Simulation summary

formula; space group; case; theory; remark; result
Mg3Y3AuCu2; P31m; neutral Cu vacancy, 27-atom cell; DFT (r2SCAN); -; "average displacement of first-nearest-neighbor atoms away from the defect site 0.060 angstrom; maximum host-atom displacement 0.099 angstrom"
UOSe; P4/nmm; (100) surface, 3.8 Å film; MS0; -; largest local magnetic moment (spin contribution) 2.042 μB
GeSi2(001) surface; Pmna, #53; film thickness: 8.3 Å, termination: H; N12; -; valence band maximum below the vacuum level 4.61 eV
Ga7Te10; R32; neutral Te vacancy (site 1 of 5), 34-atom cell, Ga-rich; PET-OMat-S (machine-learned potential); -; energy of formation 1.95 eV
CuF6Pt(10-10) surface; R-3, #148; 7.2 Å thin film; r²SCAN+rVV10; -; valence band maximum below the vacuum level 8.40 eV
AlCe2Ru2(010) surface; Cmce, #64; 9.9 Å thin film; r²SCAN+SOC; -; E_vac − EF 2.38 eV
ordered HfTa1.5Nb0.5C3; P-1, #2; point defect Ta_Hf (q = 0), supercell size: 24 atoms; DFT (LDA); -; DOS within ~0.4 eV of EF 0.305 states/eV per atom
CeIn5Ir; P4/mmm, #123; point defect Mn_Ir, 1/4 substitution; TM; doubtful; total magnetization of the cell 6.138 μB
CuC4N2H4Cl2; -; neutral C-on-N antisite in a sheet, 26-atom cell; HSE12; -; valence band maximum below the vacuum level 7.29 eV
CaGa2Ni2(100) surface; I4/mmm, #139; 8.1 Å thin film; DFT (PBEsol); -; surface energy per unit area 1.25 J/m^2
CaCo5; P6/mmm, #191; -; PBEsol+DMFT; -; "largest long-lived d-shell local moment in the paramagnetic state 1.087 μB; largest unscreened (instantaneous) d-shell local moment 1.657 μB"
TlI3; Pnma; (001) surface, 9.6 Å film; DFT (r2SCAN); -; valence band maximum below the vacuum level 6.44 eV
ruthenium monoboride (RuB); -; (10-10)-oriented slab, roughly 12 Å in thickness, outermost B sites occupied by C; DFT (PBEsol); -; E_vac − EF 5.09 eV
Al2B3N5; I-4m2; Ga substituting for B (site 2 of 2), 6.67% Ga; hybrid DFT (HSE06); -; "length of lattice vector a 2.761 angstrom; lattice constant c 20.17 angstrom; average bond length at the dopant site (4 nearest neighbors) 1.889 angstrom; volume change per atom 2.692 %"
ordered Cs0.5Rb0.5S; Imm2, #44; point defect V_Cs (q = 0), supercell size: 32 atoms; DFT (PBEsol); doubtful: the moment doesn't fit the electron count, so bands are partly filled on this k-mesh; "calculated largest Eg near the Fermi energy 1.759 eV; calculated highest occupied to lowest unoccupied eigenvalue gap 0.000 eV"
Ni5Al; P-62m; -; HISS; -; "DOS within ~0.2 eV of EF 0.341 states/eV per atom; degree of spin polarisation around EF -27.20 %; largest local magnetic moment (spin contribution) 0.839 μB"
O8SiTi3; P2/m, #10; point defect Bi_Si, 1/4 substitution; DFT (PBEsol); -; "calculated largest Eg near the Fermi energy 1.029 eV; calculated highest occupied to lowest unoccupied eigenvalue gap 0.054 eV"
ordered In0.875Al0.125As; R3m, #160; point defect V_As (q = 0) (site 4 of 8), supercell size: 48 atoms; DFT (r2SCAN); doubtful: the moment doesn't fit the electron count, so bands are partly filled on this k-mesh; "total magnetization of the cell 0.875 μB; largest local magnetic moment (spin contribution) 0.087 μB"
Ca2InLaS2Se2; P2/m, #10; -; DFT (r2SCAN); -; "average distance between Se and its 6 nearest neighbours 3.007 angstrom; average distance between S and its 6 nearest neighbours 3.006 angstrom"
Si2SeS; P1; -; r²SCAN+rVV10; -; atomic volume 23.3 Å^3/atom
cubic cesium cadmium chloride; Pm-3m, #221; point defect V_Cl (q = 0), 35-atom cell, μi = μi(pure element); r²SCAN+rVV10; -; energy of formation 3.46 eV
Mg2Ag5Cu; Pbam; neutral Ag-on-Mg antisite, 32-atom cell; DFT (r2SCAN); -; "average displacement of first-nearest-neighbor atoms away from the defect site 0.003 angstrom; maximum host-atom displacement 0.025 angstrom"
AlFeLi2O4; Pmn2_1, #31; point defect Fe_Al (q = 0), supercell size: 32 atoms; DFT (PBEsol); -; "average displacement of first-nearest-neighbor atoms away from the defect site 0.105 angstrom; maximum host-atom displacement 0.119 angstrom"
Si8Ta2TiV; C2, #5; point defect Vac_Ta (q = 0), supercell size: 36 atoms; hybrid DFT (HSE06); -; DOS within ~0.4 eV of EF 0.288 states/eV per atom